First-principles data

We ran r2SCAN on HfZr2O5Te (Pmmn) and found that its average volume per atom is 14.1 Å^3/atom.

When MgSO4 (Cmcm) is calculated with r2SCAN, the ρ is 3.02 g/cc, the E_compound − E_competing phases is -79 meV/atom and the cohesive energy of the solid is 4.79 eV per atom. Experimentally, it has a density of 2.96 g/cm³ (orthorhombic). Experimentally, MgSO4 (phase not stated) has a cohesive energy of 2708.1 kJ/mol (298 K).

When Cl6HgNiRb2 (Fm-3m) is calculated with r2SCAN+rVV10, the calculated minimum direct energy gap is 0.94 eV.

We ran r2SCAN on KAu2Zn2 (P-3m1) and found that its average volume per atom is 25.4 Å^3/atom.

When La2MoO6 (P-3) is calculated with r2SCAN, the ρ is 6.86 g/cc, the E_compound − E_competing phases is 97 meV/atom and the cohesive energy of the solid is 6.48 eV per atom.

We ran r2SCAN on Ge5MgNa2 (I-42d) and found that its ρ is 4.06 g/cc, its E_compound − E_competing phases is 36 meV/atom and its cohesive energy of the solid is 3.04 eV per atom.

We ran r2SCAN on Sm3Y2CuBi3 (P63/mcm) and found that its ρ is 8.76 g/cc, its E_compound − E_competing phases is 56 meV/atom and its Fermi-level density of states is 0.74 per eV per atom.

We ran r2SCAN on O2Rb2 (Immm) and found that its ρ is 3.81 g/cc, its E_compound − E_competing phases is -93 meV/atom and its cohesive energy of the solid is 2.92 eV per atom. Experiment gives it a density of 3.8 g/cm³.

When AsMnNiO5 (C2/c) is calculated with PBE+U, the heat of formation is -1.60 eV per atom.

When Se4TeTl2 (Pmn2_1) is calculated with r2SCAN+rVV10, the average volume per atom is 29.6 Å^3/atom.

When I3MnRb (P6_3/mmc) is calculated with r2SCAN+U, the average volume per atom is 40.4 Å^3/atom.

We ran r2SCAN+rVV10 on CsI5Tl4 (R-3m) and found that its magnetization M is 0.00 μB/atom.

When double perovskite Ba2NbO6Tm is calculated with r2SCAN (remark: 4f moments left out), the magnetization M is 0.00 μB/atom.

When AlO6Sc3 (R-3) is calculated with r2SCAN, the heat of formation is -3.72 eV per atom.

When Al4Mo (Cm) is calculated with r2SCAN, the average volume per atom is 15.8 Å^3/atom.

When AuBiRa2 (Fm-3m) is calculated with r2SCAN+rVV10, the modulus of rigidity is 16 GPa and the modulus of elasticity is 42 GPa.